Calculated properties

Task: estimate the rev-vdW-DF2 result for the reaction RhO(cod)* → Rh(cod)* + O* on Rh(211) (cod: 1,5-cyclooctadiene) (remark: this method missed its lab check).
Answer: E$_{TS}$ − E$_{IS}$, with the adsorbed reactant as initial state 0.26 eV

Q: What does PBEsol on HSE06 geometries give for the Al–Al complex (AlSi–AlSi) in diamond cubic Si (charge -1, spin 1/2, about D3d symmetry, nucleus: Al with 3 Si at 2.40 to 2.41 Å and 1 Al at 2.64 Å, part of the defect and with the most spin, mean of 2 alike)?
A: The ²⁷Al C$_{Q}$ is 9.55 MHz and the local spin population from Voronoi analysis is 0.229 electrons.

Q: What does PBEsol on HSE06 geometries give for a N interstitial (N$_\text{i}$) in bixbyite In$_{2}$O$_{3}$ in Ia$\bar{3}$ (charge 0, spin 1/2, about C1 symmetry, nucleus: In with 5 O at 2.12 to 2.24 Å and 1 N at 2.16 Å, 2.16 Å from the atom with the most spin) (remark: the isotropic part lacks core polarization)?
A: The indium-115 isotropic HFC constant is -41.8 MHz and the anisotropic ¹¹⁵In hyperfine interaction constant b (A∥ = a + 2b) is 7.20 MHz.

Task: estimate the HSE06 result for Mg on Si's site next to interstitial H in alpha-quartz SiO2 in P3221 (net spin 1 μB at charge 0 and 0 μB at charge -1) (remark: such values missed their lab check).
Answer: Franck–Condon relaxation energy in charge state 0 after a vertical transition from charge state -1 1.02 eV and Franck–Condon relaxation energy in charge state -1 after a vertical transition from charge state 0 1.54 eV

Task: estimate the r2SCAN result for an In atom (bonded to 5 O and 1 H; to 6 O without the defect; 2.20 Å from the defect) at interstitial H (charge -1; as H on metal; nearest metals Zn at 1.7 Å, Zn at 1.8 Å, In at 2.2 Å, Zn at 3.3 Å and Zn at 3.3 Å) in amorphous In-Zn mixed oxide with a molar In-to-Zn ratio of 1:1 (remark: such values missed their lab check, which had only other elements; a learned potential made the glass; usually not the lowest form at this charge; includes a lasting rearrangement of the glass).
Answer: quadrupole coupling constant C_Q of ¹¹⁵In 61 MHz and EFG asymmetry parameter η 0.01

Task: estimate the r2SCAN+rVV10 result for a free-standing (100) film of 6 cation layers cut from α-PbO2-type (Pbcn) TiO2 (indexed on a 4.5 × 5.5 × 4.9 Å cell, bare) (remark: not checked against measurements).
Answer: layer-averaged bond length for cation layer 1 (layer 1 outermost, both faces averaged) 1.864 angstrom, layer-averaged bond length for cation layer 2 (layer 1 outermost, both faces averaged) 1.943 angstrom and layer-averaged bond length for cation layer 3 (layer 1 outermost, both faces averaged) 1.943 angstrom

Task: estimate the B2GP-PLYP-D3(BJ)//ωB97X-D3(BJ) result for the gas-phase EI fragmentation MoO$_{2}$FCl + e⁻ → [MoO$_{2}$F]⁺ + Cl + 2e⁻ (remark: not checked against measurements).
Answer: reaction threshold energy from thermochemistry at 0 K 13.69 eV

Q: What does CCSD(T)//ωB97X-D3(BJ) give for the gas-phase ion-pair formation e⁻ + TiMeCl3 → TiMeCl2⁺ + Cl⁻ + e⁻ (remark: not checked against measurements; some of this molecule's thresholds have a large triples correction)?
A: The reaction threshold energy from thermochemistry at 0 K is 8.99 eV.

Task: estimate the ωB97M-V//r2SCAN+rVV10 result for SiCl$_{4}$ on bare La$_{2}$O$_{3}$(0001) in its hexagonal polymorph (adsorbed as the whole molecule, 0.83 per square nanometre) (remark: not checked against measurements; at best metastable, as a reacted form is lower in r2SCAN+rVV10).
Answer: E$_{slab}$+ads − E$_{slab}$ − E$_{ads}$,free -1.76 eV

Task: estimate the r2SCAN result for an O atom (bonded to 1 In and 2 Ga; 3.47 Å from the defect) at interstitial H (charge +1; as a hydroxyl; nearest metals Ga at 2.5 Å, Ga at 2.6 Å, In at 2.7 Å, In at 3.0 Å and In at 3.0 Å) in amorphous In-Ga mixed oxide with a molar In-to-Ga ratio of 1:1 (remark: not checked against measurements; a learned potential made the glass; without the cell's charged background, about 0.2 eV higher per unit of positive charge; with the core hole its sign may differ).
Answer: initial-state O 1s core-level binding energy shift relative to the O average in the defect-free film 0.51 eV and O 1s binding energy shift in the initial-state approximation, relative to the same atom without the defect 0.09 eV

Task: estimate the r2SCAN+rVV10 result for t-phase ZrO$_{2}$ (space group P42/nmc) with 18.8 cation% Sn (unstressed, disorder represented by a single Zr$_{26}$Sn$_{6}$O$_{64}$ quasirandom cell) (remark: not checked against measurements).
Answer: isotropic aggregate bulk modulus, (K$_{V}$ + K$_{R}$)/2 167 GPa and Hill-averaged shear modulus 51 GPa

Task: estimate the r2SCAN+rVV10 result for P21/c Hf$_{0.5}$Zr$_{0.5}$O$_{2}$ with 12.5% of the cations replaced by In and 12.5% by Nb (unstressed, disorder represented by a single Hf$_{12}$Zr$_{12}$In$_{4}$Nb$_{4}$O$_{64}$ quasirandom cell).
Answer: calculated density 7.664 g cm⁻³ and effective IR-active phonon frequency 336 cm-1

Task: estimate the r2SCAN+rVV10 result for the head-to-tail 90° domain wall on the (101) plane in Pca21 HfO$_{2}$ (a twin that exchanges a and c, by the operation (c,-b,a)).
Answer: average length of the bonds formed by Hf within a ferroelectric domain 2.143 angstrom, mean bond distance around Hf atoms at the domain wall 2.149 angstrom and average Hf bond length in the activated state for wall propagation 2.150 angstrom

Task: estimate the optB88-vdW//rev-vdW-DF2 result for *SiHF$_{2}$ → *SiF$_{2}$ + *H over Ir(111) (remark: the same calculation in rev-vdW-DF2 missed its lab check; the saddle is mainly another motion than the bond's breaking).
Answer: E$_{TS}$ − E$_{IS}$, with the adsorbed reactant as initial state 0.07 eV

Task: estimate the PBE0-D3(BJ)/SMD//B3LYP-D4 result for aqueous-phase In–O bond scission by HF + H$_{3}$O⁺ in the In$_{2}$O$_{3}$ model cluster InF$_{2}$(H$_{2}$O)-OIn(OH)$_{2}$(H$_{2}$O) (3 additional explicit water molecules, 1 M preassociated etchant, incoming ligand binds to the metal first) (remark: this method missed its lab check; in ωB97M-V/SMD it lies below a neighboring minimum, so is no barrier from that side; includes the metal's uptake of water; the metal may hold too few waters; forms with a further bridge, which can be much lower, were left out).
Answer: free energy of the second transition state (In–O bond breaking) relative to the isolated reactants at 25 °C -79.1 kJ/mol

Task: estimate the HSEsol result for the Mg–H complex (Mg$_\text{Al}$–H$_\text{i}$) in wurtzite AlN in P6$_{3}$mc (minimum-energy configuration at every charge state) (remark: the pair may not be bound; not checked against measurements).
Answer: minimum principal component of the elastic dipole tensor, charge state -2, Fermi level at the valence band maximum (positive for expansion) 1.2 eV, middle eigenvalue of the elastic dipole tensor, charge state -2, E$_{F}$ at the valence band maximum (positive for lattice expansion) 18.6 eV and maximum eigenvalue of the elastic dipole tensor P$_{ij}$ for q = -2 and E$_{F}$ = E$_{VBM}$ (positive = expansive) 19.3 eV

Task: estimate the PBE0-D3(BJ) result for gaseous BH2(NEtMe).
Answer: dipole moment μ 2.03 D, E$_{HOMO}$ -7.39 eV, calculated E$_{LUMO}$ − E$_{HOMO}$ 7.19 eV, zero-point vibrational energy (ZPVE) 350.4 kJ/mol, standard molar entropy S°_m(298 K) 331 J/(mol K) and harmonic wavenumber of the strongest infrared band 2645 cm-1

Q: What does scalar-relativistic r2SCAN give for an isolated system of one neutral chlorine atom and one neutral xenon atom (unrestricted formalism, lowest electronic state obtained) (remark: spin-contaminated, so the true ground state's may differ)?
A: The N$_{α}$ − N$_{β}$ at R = 0.25 Å is 1.

Task: estimate the HSE06 on r2SCAN geometries result for an O atom (bonded to 1 Ga and 2 Zn; 3.63 Å from the defect) at an O vacancy holding two H (charge 0; as two H on metals; the missing O was bonded to 1 Ga and 3 Zn; nearest metals Zn at 1.6 Å, Ga at 1.9 Å, Zn at 1.9 Å, Zn at 3.0 Å and Zn at 3.2 Å) in amorphous Ga-Zn mixed oxide with a molar Ga-to-Zn ratio of 1:2 (remark: such values missed their lab check; a learned potential made the glass).
Answer: electric quadrupole coupling constant C_Q of the O-17 nucleus 3.88 MHz

Task: estimate the PBEsol ΔSCF on HSE06 geometries result for an added N atom (bonded to 3 Zn at 1.95 to 2.07 Å and 1 Hf at 2.04 Å; 1.2 Å into the amorphous InGaZn4O7 from the interface) at an O vacancy with 2 N in place of 2 O beside it (charge 0; 1.1 Å into the amorphous InGaZn4O7 from the interface) in a stack of amorphous HfO2 on amorphous InGaZn4O7 (remark: atoms' shifts narrowly missed their lab check; one small model of the interface; includes a wider rearrangement of the stack).
Answer: binding energy (BE) of nitrogen 1s electrons referred to the top of the valence band of amorphous InGaZn$_{4}$O$_{7}$, calibrated using one measured line 394.96 eV

Q: What does r2SCAN+rVV10//rev-vdW-DF2 give for loss of one Br atom from adsorbed SiBrCl$_{3}$ to the surface, forming SiCl$_{3}$* and Br*, on Si-terminated Mo$_{3}$Si(110) (remark: the same calculation in rev-vdW-DF2 missed its lab check; DFT didn't follow the whole path)?
A: The transition-state level on the energy profile, with the gas-phase reactant as zero is -0.27 eV.

Task: estimate the LDA result for vacancy-compensated La-doped Pca2₁ Hf$_{0.5}$Zr$_{0.5}$O$_{2}$, La on 12.5% of cation sites and vacancies on 3.12% of O sites (single-domain (111) epitaxial film at 0% in-plane biaxial strain, single Hf$_{14}$Zr$_{14}$La$_{4}$O$_{62}$ SQS, 1 ∥ long axis, 3 ∥ polarization defined relative to the fluorite phase) (remark: not checked against measurements; the polar phase is strongly distorted).
Answer: piezoelectric stress constant e31 0.00 C m⁻², piezoelectric stress constant e32 -1.44 C m⁻², piezoelectric stress constant e15 0.25 C m⁻² and piezoelectric stress constant e24 0.73 C m⁻²

Task: estimate the CCSD(T)//ωB97X-D3(BJ) result for the gas-phase dissociative electron attachment e⁻ + TMDSO → (CH3)2SiHOSiH(CH2)CH3 + H⁻ (parent molecule: 1,1,3,3-tetramethyldisiloxane) (remark: not checked against measurements).
Answer: reaction threshold energy from thermochemistry at 0 K 3.59 eV

Task: estimate the ωB97M-V/SMD//B3LYP-D4 with no outer waters result for the aqueous species CuF$_{2}$⁻ (linearly coordinated, singlet spin state).
Answer: net atomic charge of copper from intrinsic atomic orbitals 0.73 e and mean IAO ligand charge ⟨q(F)⟩ -0.86 e

Task: estimate the rev-vdW-DF2 on r2SCAN+rVV10 geometries result for the reaction Si-CH3 + NH3 → Si-NH2 + CH4 of one molecule with one Si-CH3 bond in organosilicate glass (SiCOH) in porous form (methyl:Si = 2:3, cell formula Si$_{27}$C$_{18}$O$_{45}$H$_{54}$) (single site chosen for a low-energy transition state: bond length 1.84 Å, Si under attack with 3 O and 1 C neighbors, departing C with 3 H and 1 Si neighbors and angles to the bond of 109°, 112° and 112°) (remark: the same calculation in r2SCAN+rVV10 missed its lab check on reaction energies; the glass is a bond-switching model).
Answer: ΔE$_{r}$ (free gas + empty glass → reacted glass + free gaseous byproduct, < 0 if favorable) -0.64 eV

Q: What does DD-PBE0 on HSE06 geometries give for Fe on Ga's site next to a vacancy of N in wurtzite GaN in P63mc (charge +3, spin 5/2, about C3v symmetry, nucleus: Ga with 4 N at 1.94 to 1.96 Å, 4.11 Å from the atom with the most spin, mean of 3 alike)?
A: The C$_{Q}$(⁶⁹Ga) is 3.16 MHz and the local spin population from Voronoi analysis is 0.000 electrons.

Task: estimate the rev-vdW-DF2 result for an ordered monolayer of the sulfonic acid C4H10O3S (R-SO3H → RSO3* + H*, R = butyl, H* on a surface anion) on bare α-Al2O3(0001) (5.11 molecules per nm², 1 per cell).
Answer: gauche defect count of the molecular tails 0 per cell, mean molecule–substrate bond count 2 per molecule and mean bond length between adsorbate O and surface Al 1.99 angstrom

Q: What does B2GP-PLYP-D3(BJ)//ωB97X-D3(BJ) give for gaseous GaMe(vinyl) (name: methyl(vinyl)gallium) (remark: not checked against measurements)?
A: The IE_v is 7.05 eV, the adiabatic IP is 5.92 eV, the vertical electron affinity is 0.59 eV, the EA_adiab is 1.09 eV and the vertical detachment energy of the anion is 1.42 eV.

Task: estimate the LAK result for Ba5Ga5Sn in P-6m2 (r2SCAN structure).
Answer: G/A (ballistic) across (0001) 0.155 ×10¹⁵ S/m², G/A (ballistic) across (10$\bar{1}$0) 0.188 ×10¹⁵ S/m², G/A (ballistic) across (11$\bar{2}$0) 0.200 ×10¹⁵ S/m² and G/A (ballistic) across (10$\bar{1}$1) 0.197 ×10¹⁵ S/m²

Q: What does r2SCAN+rVV10//rev-vdW-DF2 give for the reaction SiH3SiHSiH3* → SiH3SiH* + SiH3* on Ni-terminated δ-Ni2Si(100) (axes b < a < c) (remark: the same calculation in rev-vdW-DF2 missed its lab check; a bond is so stretched that an adsorbate may be little more than its pieces; the barrier may be too low, as DFT didn't follow the whole path; only an estimate, as no saddle converged)?
A: The E$_{TS}$ − E$_{IS}$, with the adsorbed reactant as initial state is 0.43 eV.

Task: estimate the CCSD(T)//ωB97X-D3(BJ) result for gaseous 4-NCC6H4NH2 (name: 4-aminobenzonitrile).
Answer: IE_v 8.48 eV and adiabatic IP 8.23 eV

Q: What does HSE06 on r2SCAN geometries give for a Zn atom (bonded to 4 O at 1.96 to 2.06 Å) in amorphous In-Ga-Zn oxide (In:Ga:Zn = 2:1:1) (defect-free, quenched sample 5) (remark: such values missed their lab check; a learned potential made the glass)?
A: The ⁶⁷Zn C_Q is -12.8 MHz.